When monoclinic MgPb2As2 (space group C2/m) is calculated with PBEsol, the calculated bandgap energy is 0.0 eV.
We ran r²SCAN+rVV10 on Tl2H2TeSe (space group P-1) and found that its calculated bandgap energy is 0.7 eV.
We ran r²SCAN+SOC on tetragonal La6Zn4AlIn (space group I4/mmm) and found that its calculated bandgap energy is 0.0 eV.
We ran DD-r²SCANH on trigonal AlGeO3 (space group P-31m) (at 10 GPa) and found that its calculated bandgap energy is 7.2 eV.
We ran PBEsol0 on rhombohedral Sn2Pb3Se2Te3 (space group R3m) ([1-100] axis strained uniaxially by -2.4%) and found that its calculated bandgap energy is 0.6 eV.
When trigonal TlGaAlP3 (space group P3m1) is calculated with M06-2X, the calculated bandgap energy is 3.7 eV.
We ran r²SCAN+D3(BJ) on Mo2W2Se7S (space group Cm) (-1% uniaxial strain along [001]) and found that its calculated bandgap energy is 1.0 eV.
When trigonal MnHgS2 (space group P3m1) (lattice fixed to that of CdHgS2) is calculated with HISS, the calculated bandgap energy is 1.5 eV.
We ran HSE06 on trigonal BaAl2ZrO6 (space group P-3m1) (lattice fixed to that of PbAl2ZrO6) and found that its calculated bandgap energy is 3.5 eV.
We ran AM05 on orthorhombic ordered NaBr0.5Cl0.5 (space group Cmmm) and found that its calculated bandgap energy is 4.5 eV.
When CaPdGa2Sn (space group Fmm2) is calculated with r2SCAN, the calculated bandgap energy is 0.0 eV.
When unstrained TaNO (P21/c) is measured, the band gap is 2.4 eV (powder, metal-loaded photocatalyst). We ran r²SCAN+D3(BJ)-ATM on beta-TaNO (space group P21/c) (-2% (001) biaxial strain) and found that its calculated bandgap energy is 2.2 eV.
We ran PBEsol0 on trigonal In5GaP5As (space group P3m1) (+2% (11-20) biaxial strain) and found that its calculated bandgap energy is 1.2 eV.
We ran B3LYP on trigonal CdZnSeTe (space group P3m1) ((0001) plane strained biaxially by -4.5%, remaining dimensions unchanged) and found that its calculated bandgap energy is 1.3 eV.
When monoclinic BeCdSe2 (space group Cm) is calculated with HSE06, the calculated bandgap energy is 2.5 eV.
When rhombohedral SrPtAuZn (space group R3m) (lattice fixed to that of SrPtCuZn) is calculated with HISS+SOC, the calculated bandgap energy is 0.0 eV.
When monoclinic Ag2HgHfSTe3 (space group Cm) is calculated with HSE06, the calculated bandgap energy is 0.9 eV.
When tetragonal MgC2 (magnesium dicarbide) (space group P42/mnm) (+0.8% (110) biaxial strain) is calculated with HLE17, the calculated bandgap energy is 3.6 eV.
When tetragonal Ni2AuIn (space group P4/mmm) is calculated with WC, the calculated bandgap energy is 0.0 eV.
When monoclinic Pb2CaMoO6 (space group C2/m) (lattice fixed to that of Ba2CaMoO6) is calculated with r2SCAN, the calculated bandgap energy is 1.6 eV.
When tetragonal MgGa2PbN4 (space group I-42m) is calculated with WC, the calculated bandgap energy is 0.5 eV.
We ran optB86b-vdW on CoSi (space group Pnma) (-0.5% uniaxial strain along [010]) and found that its calculated bandgap energy is 0.0 eV.
When monoclinic barium carbonate (at 4 GPa) is calculated with HSE06, the calculated bandgap energy is 6.4 eV.
Experimentally, unstrained TeO2 (amorphous) has an optical gap of 3.44 eV. When monoclinic TeO2 (tellurium(IV) oxide) (space group C2) ((100) plane strained biaxially by +3%, remaining dimensions unchanged) is calculated with LMBJ, the calculated bandgap energy is 4.2 eV.
When AgZn2AlSe4 (space group I-42m) is calculated with MGGAC, the calculated bandgap energy is 2.4 eV.
We ran DD-RSH-CAM on palmierite-type Ba3P2O8 and found that its calculated bandgap energy is 9.2 eV.
As measured, CuAlSe2 (chalcopyrite, I-42d) at ambient pressure has a band gap of 2.65 eV (110 K). We ran vdW-DF2 on monoclinic CuAlSe2 (copper aluminum selenide) (space group Pm) (at 0.5 GPa) and found that its calculated bandgap energy is 0.8 eV.
When tetragonal Nb2Ru (space group P4/mmm) is calculated with N12, the calculated bandgap energy is 0.0 eV.
When tetragonal HfAlC2 (space group P4/mmm) ([001] axis strained uniaxially by +2.4%) is calculated with HSE06, the calculated bandgap energy is 0.0 eV.
When hexagonal VMoSe4 (space group P-6m2) is calculated with r²SCAN+rVV10 (remark: doubtful: the gap is so narrow that the bands may be crossed or inverted), the calculated bandgap energy is 0.1 eV.
We ran PBEsol+SOC on hexagonal Ru2Rh (space group P-6m2) and found that its calculated bandgap energy is 0.0 eV.
When AuSiAs (space group R3m) (+3% uniaxial strain along [11-20], other dimensions held) is calculated with DD-RSH-CAM, the calculated bandgap energy is 1.1 eV.